Q: What does r²SCAN give for a (001) thin film of Tm (t ≈ 8 Å, outermost Tm atoms replaced with La) (remark: doubtful: the cell isn't fully relaxed)?
A: The near-Fermi-level density of states (DOS, window half-width ≈ 0.2 eV) is 2.137 states/eV per atom, the spin polarization near the Fermi level is -57.76 % and the largest local magnetic moment (spin contribution) is 2.030 μB.

Q: What does HSE12 give for Zr₆CN (#163)?
A: The near-Fermi-level density of states (DOS, window half-width ≈ 0.4 eV) is 0.570 states/eV per atom.

Q: What does r²SCAN give for Hf₃ZrTa₂W₂Si₄ (#6)?
A: The calculated density is 11.93 g cm⁻³, the mean NN distance is 2.612 Å, the cell parameter a is 6.940 Å, the b is 3.544 Å, the lattice parameter c is 8.311 Å and the β angle of the conventional unit cell is 90.03 °.

Q: What does PET-MAD-S 1.6 (machine-learned potential) give for Ca₃Cd₄ (#71)?
A: The atomic volume is 27.9 Å³ per atom.

Q: What does SCAN+rVV10 give for a S dopant on an O site (site 1 of 3) in Sr₄Fe₄O₁₁ (#65) (1/22 substitution) (remark: not the ground state; doubtful: it includes the strain energy of another functional's geometry)?
A: The ΔE_sub is 3.44 eV.

Task: estimate the HSE06 result for a Na dopant on a Ca site (site 1 of 2) in Ca₂Al₃Si₄ (#4) (1/8 substitution).
Answer: near-Fermi-level density of states (DOS, window half-width ≈ 0.4 eV) 0.270 states/eV per atom

Q: What does PET-OMAD-S (machine-learned potential) give for the (010) surface of Sc2Se3 (Fddd) (10.7 Å film)?
A: The surface energy per unit area is 0.47 J/m^2.

Q: What does rSCAN give for Ir₄Sb₃AsS₄ (#146) (remark: doubtful: it includes the strain energy of another functional's geometry)?
A: The mixing energy relative to IrSbS and IrAsS in the P213 structure is 23.62 meV per atom.

Q: What does optB88-vdW give for a (101̄1) slab of Co₄Pd (#166) (8.8-Å-thick slab)?
A: The magnetization M is 1.44 μ_B/atom.

Q: What does r²SCAN give for a neutral Ti-on-Cu antisite defect (9-fold site) in Ti₃Cu₄Si₂ (#189) (supercell size: 27 atoms)?
A: The near-Fermi-level density of states (DOS, window half-width ≈ 0.4 eV) is 0.618 states/eV per atom.

Task: estimate the PBEsol result for a C dopant on a B site (site 1 of 2) in Ga₂AlB₂As₅ (#8) (1/12 substitution) (remark: doubtful).
Answer: ΔE_sub 2.68 eV

Task: estimate the PBEsol result for a S dopant on a Te site in Ti₅Te₄ (#87) (1/12 substitution).
Answer: near-Fermi-level density of states (DOS, window half-width ≈ 0.4 eV) 0.815 states/eV per atom

Q: What does PBEsol give for a neutral Ta monovacancy (site 2 of 2) in NaSr₂Ta₃O₉ (#164) (30-site supercell, all Δμ = 0 relative to the elemental phases) (remark: doubtful)?
A: The defect formation energy is 5.69 eV.

Q: What does HSE06 give for VRh₂Pt (#40)?
A: The calculated band-gap energy is 0.00 eV.

Q: What does N12 give for MgGa₅ (#12)?
A: The near-Fermi-level density of states (DOS, window half-width ≈ 0.4 eV) is 0.376 states/eV per atom.

Q: What does PBEsol give for ZrCoGe (#62)?
A: The near-Fermi-level density of states (DOS, window half-width ≈ 0.4 eV) is 0.726 states/eV per atom.

Task: estimate the optPBE-vdW result for a neutral Ag monovacancy (next to 4 Ag, 6 Au and 2 Cu) in Au₅Ag₆Cu (#71) (36-site supercell, all Δμ = 0 relative to the elemental phases) (remark: doubtful: it includes the strain energy of another functional's geometry).
Answer: defect formation energy 0.42 eV

Task: estimate the LDA result for the (001) surface of HfS2 (Fd-3m) (12.8 Å film) (remark: doubtful: it includes the strain energy of another functional's geometry).
Answer: surface energy per unit area 0.68 J/m^2

Q: What does HSE06 give for a (001) thin film of CaO₂ (t ≈ 14 Å, outermost Ca atoms replaced with Mg)?
A: The calculated band-gap energy is 3.67 eV.

Task: estimate the HISS result for a (010) slab of B₅PAs₂Sb₂ (#44) (6.9-Å-thick slab).
Answer: electron affinity χ 4.36 eV

Task: estimate the optB88-vdW result for In₄Al₅GaAs₈Bi₂ (#5) (remark: doubtful: it includes the strain energy of another functional's geometry).
Answer: E_form -0.27 eV/atom

Q: What does optB88-vdW give for a (100) slab of CaPdAuAg (#119) (6.3-Å-thick slab) (remark: doubtful)?
A: The near-Fermi-level density of states (DOS, window half-width ≈ 0.2 eV) is 0.387 states/eV per atom.

Task: estimate the r²SCAN result for a Sn dopant on an In site in Pd₅InSe (#123) (1/4 substitution).
Answer: near-Fermi-level density of states (DOS, window half-width ≈ 0.4 eV) 0.442 states/eV per atom

Q: What does HSE12 give for a P dopant on a Te site in Cu₂ZnSnSe₃Te (#8) (1/4 substitution)?
A: The near-Fermi-level density of states (DOS, window half-width ≈ 0.4 eV) is 0.202 states/eV per atom.